formula, space group, functional, result, measured
alpha-quartz-type GaAsO₄, -, hybrid DFT (HSE06), calculated minimum direct energy gap 5.49 eV; calculated band gap including spin-orbit coupling 5.41 eV, -
trigonal LiGdMg₂Mo₆O₁₆, "P3m1, trigonal", r2SCAN+U, calculated minimum direct energy gap 1.43 eV, -
monoclinic Sr₃Y₄O₉, "C2/m, monoclinic", hybrid DFT (HSE06), calculated minimum direct energy gap 4.85 eV; crystallographic density Dx 5.23 g/cc; signed distance to the hull of all other phases (positive above) 38 meV per atom, -
tetragonal Ca₄SiTe₂, "I4̄2d, tetragonal", hybrid DFT (HSE06), calculated minimum direct energy gap 1.79 eV; calculated band gap including spin-orbit coupling 1.56 eV, -
TeSO6, P-1, r2SCAN+D4, calculated minimum direct energy gap 1.70 eV, -
monoclinic Cs₂HfO₂(O₂), "C2/c, monoclinic", HSEsol, calculated minimum direct energy gap 5.50 eV; calculated band gap including spin-orbit coupling 5.40 eV; crystallographic density Dx 6.26 g/cc; signed distance to the hull of all other phases (positive above) 15 meV per atom, -
monoclinic Mg₂Sn₂As₃P, "C2, monoclinic", hybrid DFT (HSE06), calculated minimum direct energy gap 1.49 eV, -
tetragonal Cd₅OS₄, "I4̄m2, tetragonal", DFT (r2SCAN), calculated minimum direct energy gap 1.17 eV, -
rhombohedral AgRh₃V₂O₁₀, "R3̄m, rhombohedral", hybrid DFT (HSE06), calculated minimum direct energy gap 2.19 eV, -
monoclinic La₂YMgO₅Cl, "P2₁/c, monoclinic", hybrid DFT (HSE06), calculated minimum direct energy gap 5.21 eV, -
hexagonal diamond Si, P63/mmc, hybrid DFT (HSE06), calculated minimum direct energy gap 1.69 eV, "Si (Fd-3m): smallest direct gap 3.4 eV (298 K, at Γ)"
triclinic Sc₁₁Nb₃O₂₄, "P1, triclinic", hybrid DFT (HSE06), calculated minimum direct energy gap 4.84 eV, -
HfTi2O6, P-1, r2SCAN+rVV10, calculated minimum direct energy gap 3.11 eV, -
orthorhombic CaLa₂SiO₆, "Cmc2₁, orthorhombic", hybrid DFT (HSE06), calculated minimum direct energy gap 5.59 eV; crystallographic density Dx 4.84 g/cc; signed distance to the hull of all other phases (positive above) 61 meV per atom, -
rhombohedral La₃AsSe₃, "R3c, rhombohedral", hybrid DFT (HSE06), calculated minimum direct energy gap 1.45 eV; calculated band gap including spin-orbit coupling 1.37 eV, -
BaNbF7, Pa-3, hybrid DFT (HSE06), calculated minimum direct energy gap 7.14 eV, -